Computed values

[r2SCAN meta-GGA] WC (P-6m2, hexagonal), free-standing (0001) slab, 4.12 nm thick,, 29 atomic layers, both faces W-terminated, 300 K, current along [11-20], by projection on atomic spheres: proportion of the total ballistic conductance G_bal in atomic plane 7 from the top (a plane of tungsten) = 4.4 %, proportion of the total ballistic conductance G_bal in atomic plane 8 from the top (a plane of carbon) = 0.8 %, proportion of the total ballistic conductance G_bal in atomic plane 9 from the top (a plane of tungsten) = 4.7 %, proportion of the total ballistic conductance G_bal in atomic plane 10 from the top (a plane of carbon) = 1.0 %, proportion of the total ballistic conductance G_bal in atomic plane 11 from the top (a plane of tungsten) = 5.0 %, proportion of the total ballistic conductance G_bal in atomic plane 12 from the top (a plane of carbon) = 1.0 %
[optB88-vdW//rev-vdW-DF2] surface reaction SiH2N(C(CH3)(NCH(CH3)2))(CH(CH3)2)(ads) → iPr-AMD(ads) + SiH2(ads) on δ-Ni2Si(100) with Ni termination (lattice parameters b < a < c), iPr-amd: N,N'-diisopropylacetamidinate (remark: not checked against measurements): ΔE_rxn (species adsorbed separately) = 0.10 eV
[optB88-vdW//rev-vdW-DF2] CoSi2(210) surface (Fm-3m, cubic), outer planes as cut: Si2/Co/Si2/Co at depths of 0.0/0.6/1.2/1.8 Å (remark: not checked against measurements): specific surface energy (at mid-range chemical potentials) = 1.85 J/m2
[transition-state theory on ωB97M-V//r²SCAN+rVV10] methylated amorphous SiO2 with 2.8 × 10¹⁴ Si-CH3/cm² and 1.4 × 10¹⁴ OH/cm² (SiOCH model), reaction O-H* + HfCp(OMe)3 → O-Hf(OMe)3* + CpH (HfCp(OMe)3 = (cyclopentadienyl)trimethoxohafnium), 1.45 nm² cell, gas at 10 Pa (remark: r2SCAN+rVV10 missed its lab check on sticking probabilities; one patch of a glass that a learned potential made; the slab may have a lower form; with estimated vibrations): log10 of the net rate per site in s⁻¹ at 150 °C, ignoring competing reactions = -4.6, log10 of the net rate per site in s⁻¹ at 250 °C, ignoring competing reactions = -4.6, log10 of the net rate per site in s⁻¹ at 350 °C, ignoring competing reactions = -4.6, log10 of the net rate per site in s⁻¹ at 450 °C, ignoring competing reactions = -4.6
[r²SCAN-D4//PBE0-D3(BJ)] gas-phase reaction SiCl3N(C(CH3)(NCH3))(CH3) → CH3NC(CH3)NCH2 + SiHCl3 (remark: not checked against measurements): reaction enthalpy at 298 K = 215.2 kJ mol⁻¹
[r2SCAN meta-GGA] interstitial B at the metastable form of the coincidence interface of Al-terminated θ-CuAl2(001) with N-terminated WC-type TaN(0001), one solute atom per 1.08 nm², matched at 3:15 surface cells, rotated by 15°, TaN strained by 0.1% and -3.7% (remark: not checked against measurements; an idealized interface, with no sites tried inside the TaN; the clean interface may be only metastable; a lower structure may exist; the fracture surfaces are metastable; the conductor would break within itself first): ΔE_FS of an interstitial solute, bulk CuAl2 site to TaN fracture surface (negative if bound) = -2.96 eV
[LAK on r²SCAN geometries] amorphous indium-zinc oxide (1:3 In:Zn), Zn atom (bonded to 5 O; 2.57 Å from the defect) at interstitial H (charge +1; as a hydroxyl; nearest metals Zn at 2.3 Å, Zn at 2.4 Å, Zn at 2.4 Å, Zn at 2.6 Å and Zn at 2.6 Å) (remark: such values missed their lab check; a learned potential made the glass): zinc-67 quadrupolar coupling C_Q = -26.9 MHz
[DFT (PBEsol)] substitutional Cl on the Al site at the Σ3 (112)[1-10] symmetric tilt grain boundary of CsCl-type NiAl, 0.80 nm² per solute atom (remark: not checked against measurements): Δ(2γ_int) per solute atom in the Rice-Wang model, solute at its most stable site on either fracture surface (negative = embrittling) = -4.05 eV
[r²SCAN+rVV10] SiHCl3 adsorbed on Mo(110)-(2×1)-O with 0.5 ML O in threefold hollows, coverage 0.89 per nm², intact (remark: at best metastable, as a reacted form is lower in r2SCAN+rVV10): total Bader charge summed over the adsorbate atoms, net of nuclear charge = 0.01 e, ΔΦ = -0.35 eV
[PBEsol at r²SCAN's lattice] monoclinic ZrO2 (P21/c), Nb on Zr's site next to Si on Zr's site, charge -1, C1 symmetry: mean separation of the defect's silicon atom from 4 neighbouring oxygen atoms = 1.691 Å
[PBEsol + Landauer transport] manganese at a Σ5 (001) twist grain boundary in face-centered cubic rhodium, substituting for Rh, 1.38 solute atoms per nm² (remark: the same calculation in r2SCAN missed its lab check on pure metals' clean boundaries; what a magnetic solute adds depends strongly on the functional; may not be converged): RA_↑ = 0.886 fΩ m², spin-down areal resistance = 0.938 fΩ m²
[binary-encounter-Bethe (BEB) theory on Hartree-Fock orbitals with an ωB97M-V threshold] gaseous AsHI, name: hydridoiodoarsenic (remark: not checked against measurements): total electron impact ionisation cross-section at 10 eV = 0.239 Å², total electron impact ionisation cross-section at 12 eV = 1.21 Å², total electron impact ionisation cross-section at 15 eV = 3.16 Å², total electron impact ionisation cross-section at 20 eV = 5.69 Å², total electron impact ionisation cross-section at 30 eV = 8.45 Å², total electron impact ionisation cross-section at 50 eV = 9.86 Å²
[RPBE//rev-vdW-DF2] reaction TiCl4(gas) + 4 SiH2I2(gas) ⟶ TiSi2(solid) + 2 SiI2(gas) + 4 HCl(gas) + 4 HI(gas) (remark: this method missed its lab check, putting depositions too far uphill): reaction energy (electronic) = 7.95 eV, ΔG_rxn (200 °C, each gas at 1 bar) = 4.60 eV, ΔG_rxn (300 °C, each gas at 1 bar) = 3.96 eV, ΔG_rxn (400 °C, each gas at 1 bar) = 3.32 eV
[HSE06 ΔSCF on r²SCAN+rVV10 geometries] monoclinic HfO2(-111) hydroxylated to 2.3 bridged and 2.3 terminal OH groups/nm², C atom (in C4H12NSi; bonded to 3 H and Si; one of 2 alike) of the adsorbed product of the step O-H* + SiMe2(NMe2)2 → O-SiMe2(NMe2)* + HNMe2, coverage 0.76 per nm² (remark: not checked against measurements; the product may have lower forms): C 1s core-level shift with respect to C bound to 3 H and Si in gaseous bis(dimethylamino)dimethylsilane = -0.22 eV
[r2SCAN meta-GGA] In-Ga-Zn oxide (amorphous, 2:1:1 metal atomic ratio), Ga atom (neighbours O at 1.85, 1.92, 1.92 and 1.95 Å; H at 1.90 Å; nearest metal In at 2.99 Å; 1.9 Å from the defect) at interstitial H (charge -1; as H on metal; nearest metals Ga at 1.9 Å, In at 2.0 Å, Zn at 2.5 Å, In at 3.0 Å and In at 3.1 Å) (remark: such values missed their lab check; a learned potential made the glass; usually not the lowest form at this charge): quadrupole interaction constant C_Q of the ⁷¹Ga nucleus = 9.1 MHz, asymmetry parameter η of the electric field gradient tensor = 0.60
[r²SCAN ΔSCF on r²SCAN+rVV10 geometries] bare Ru(0001), C atom (bonded to 2 O and C) of intact adsorbed tBuCOOH, coverage 0.99 per nm² (remark: its lab check passed, but had no case like this): BE(C 1s) relative to the Fermi edge with single-line experimental calibration = 287.39 eV
[transition-state theory on r²SCAN+rVV10] clean GaAs(110), reaction Bi (adatom) + As (top layer) → Bi (top layer) + As (adatom) (an adatom's exchange into the top layer), 1.35 nm² cell (remark: not checked against measurements; a lower path may exist): log10 k (k in s⁻¹) at 400 °C = 0.7, log10 k (k in s⁻¹) at 550 °C = 2.8, log10 k (k in s⁻¹) at 700 °C = 4.3
[rev-vdW-DF2] Mo_Ru in RuAl(100) (Al-terminated, site depth 4.3 Å): signed vertical distance of Mo above the clean slab's top atoms = -4.49 Å, off-centre displacement of the molybdenum atom = 0.18 Å, distance between Mo and the closest Ru atom = 2.53 Å, distance between Mo and the closest Al atom = 2.66 Å, Bader effective charge of Mo = -0.26 e, largest host-lattice atomic displacement u_max = 0.27 Å
[HSE06 ΔSCF] Si3N4/Si(001) interface, N atom (bonded to 2 Si at 1.63 to 1.65 Å with an angle of 127°; 0.0 Å from the defect's centre; 0.3 Å into the amorphous Si3N4 from the interface) at an N dangling bond (backed by two Si) (charge -1; 0.3 Å into the amorphous Si3N4 from the interface) in a stack (remark: atoms' shifts narrowly missed their lab check; one small model of the interface): N 1s core-level shift (CLS) referenced to the same atom in the defect-free cell = -2.95 eV
[ωB97X-D3(BJ)] gaseous MoCl2Br, name: bromodichloromolybdenum: mode 1 harmonic frequency (6 modes sorted low to high) = 64 cm⁻¹, mode 2 harmonic frequency (6 modes sorted low to high) = 80 cm⁻¹, mode 3 harmonic frequency (6 modes sorted low to high) = 96 cm⁻¹, mode 4 harmonic frequency (6 modes sorted low to high) = 304 cm⁻¹, mode 5 harmonic frequency (6 modes sorted low to high) = 426 cm⁻¹, mode 6 harmonic frequency (6 modes sorted low to high) = 455 cm⁻¹
[PBE0-D3(BJ)//ωB97X-D3(BJ)] gaseous Ir(CO)2(NO), name: dicarbonyl(nitrosyl)iridium (remark: not checked against measurements): vertical ionization potential = 9.03 eV, IP_ad = 8.57 eV, vertical electron affinity (VEA) = 2.03 eV, AEA = 2.26 eV, anion vertical electron detachment energy (VEDE) = 2.46 eV
[r²SCAN+rVV10] bare rutile TiO2(110), reaction HfCl4 → HfCl3* + Cl* (dissociative adsorption), 1.15 nm² cell (remark: sensitive to the slab's thickness): ZPE shift of the forward reaction barrier, from the adsorbed state = -0.03 eV, ΔE_ZPE of the TS with respect to the separated reactants = 0.01 eV, ΔZPE_ads before reaction = 0.04 eV, zero-point energy correction to the reaction energy from the separated reactants to the product = 0.01 eV
[scalar-relativistic r²SCAN] Be–V pair (neutral atoms, isolated), lowest electronic state found, positive if the V end is positive: μ(R = 0.7 Å) = 3.06 D, μ(R = 0.8 Å) = 3.43 D, μ(R = 0.9 Å) = 3.68 D, μ(R = 1 Å) = 3.81 D, μ(R = 1.1 Å) = 3.82 D, μ(R = 1.2 Å) = 3.68 D
[RPBE//r²SCAN+rVV10] SrF2(111), reaction Sr* + 2 F* + pyridine(g) → Sr vacancy + SrF2(py)(g) (py = pyridine) at a top Sr atom (originally bonded to 7 F), 1.29 nm² cell (remark: not checked against measurements): overall ΔE per removed atom = 4.32 eV
[r2SCAN meta-GGA] InGaZnO4 in the amorphous state, O atom (neighbours Zn at 1.88 Å (which has 4 O), Zn at 2.02 Å (4 O), Zn at 2.02 Å (4 O), In at 2.30 Å (4 O); 2.54 Å from the defect) at an O vacancy holding two H (charge 0; as two H on metals; the missing O was bonded to 2 In, 1 Ga and 1 Zn; nearest metals In at 2.1 Å, Zn at 2.2 Å, Ga at 2.3 Å, In at 2.6 Å and Zn at 3.0 Å) (remark: not checked against measurements; a learned potential made the glass; with the core hole its sign may differ): initial-state contribution to the O 1s binding energy shift from the average over O atoms in the defect-free film = -0.52 eV, initial-state contribution to the O 1s binding energy shift, referenced to the same atom with no defect present = -0.62 eV
[r²SCAN ΔSCF on r²SCAN+rVV10 geometries] clean TiN(100) slab, N atom (bonded to 2 C and Si, and to Ti of the surface; one of 2 alike) of intact adsorbed SiMe2(NMe2)2, coverage 0.86 per nm² (remark: its lab check passed, but had no case like this): N 1s initial-state shift vs. the substrate line = 1.94 eV
[DFT (PBEsol)] (211) twin boundary of C11b WSi2 with an interstitial N atom, one solute atom per 0.85 nm² (remark: not checked against measurements): Δ(2γ_int) per solute atom in the Rice-Wang model, solute at its most stable site on either fracture surface (negative = embrittling) = -1.86 eV
[PBEsol ΔSCF on r²SCAN+rVV10 geometries] α-Al2O3 (0001) (hydroxylated, bridging OH: 15.3 nm⁻²), O atom (in a molecule with no bond to the surface; bonded to H and C; accepting 2 H bonds from O, donating an H bond to O) of intact adsorbed iPrOH, coverage 0.73 per nm²: binding energy E_b of the oxygen 1s level with respect to the vacuum level of the surface without adsorbates (calibrated to one measured line) = 536.59 eV, binding energy offset of the oxygen 1s photoemission peak from the substrate's own peak = 2.25 eV
[HSE06 on r²SCAN geometries] In-Ga-Zn oxide (amorphous, 2:1:3 metal atomic ratio), O atom (bonded to 1 Ga and 3 Zn; 3.13 Å from the defect) at interstitial H (charge -1; as a hydroxyl; nearest metals Ga at 2.4 Å, Zn at 2.5 Å, Zn at 2.5 Å, In at 2.5 Å and Zn at 2.6 Å) (remark: such values missed their lab check; a learned potential made the glass; it may ionize in a larger cell; metals trap two of the electrons, and in HSE06 such forms are almost never as stable as charge +1; includes a lasting rearrangement of the glass): oxygen-17 quadrupolar coupling C_Q = -1.96 MHz
[scalar-relativistic ωB97M-V] Te–Pt pair (neutral atoms, isolated), lowest electronic state found, relative to the separate atoms (remark: not checked against measurements; lacks spin-orbit coupling, which matters here): energy relative to the separated atoms at R = 1.2 Å = 135.2 eV, energy relative to the separated atoms at R = 1.3 Å = 86.27 eV, energy relative to the separated atoms at R = 1.4 Å = 53.86 eV, energy relative to the separated atoms at R = 1.5 Å = 32.92 eV, energy relative to the separated atoms at R = 1.6 Å = 19.32 eV, energy relative to the separated atoms at R = 1.8 Å = 4.808 eV
[optB88-vdW//rev-vdW-DF2] CH3 on Si-terminated tetragonal MoSi2(112) (remark: the same calculation in rev-vdW-DF2 missed its lab check): adsorption energy, with more negative values meaning stronger binding = -2.82 eV, formation energy ΔE_f with respect to gaseous CH4 and H2 = -0.41 eV
[r²SCAN-D4/SMD//B3LYP-D4] the aqueous cleavage of the Si-N bond of Si(NH2)3-NHSiH3 (a cluster model of silicon nitride) by HF with H3O⁺, 3 further explicit waters, etchant at 1 mol/L, its parts already together, associative path (remark: this method missed its lab check): Gibbs free energy of the reactant complex relative to the separated reactants at 25 °C = -39.8 kJ mol⁻¹, Gibbs free energy of the first transition state (Si-F bond formation) relative to the separated reactants at 25 °C = -25.5 kJ mol⁻¹, Gibbs free energy of the first intermediate (adduct) relative to the separated reactants at 25 °C = -111.1 kJ mol⁻¹, relative free energy of TS2 at 25 °C (Si-O bond formation, separated reactants taken as zero) = -78.7 kJ mol⁻¹, free energy of intermediate 2 (an adduct) with respect to the isolated reactants at 25 °C = -90.9 kJ mol⁻¹, ΔG(separated reactants → TS3) at 25 °C with 2 H transfers in TS3 = -92.1 kJ mol⁻¹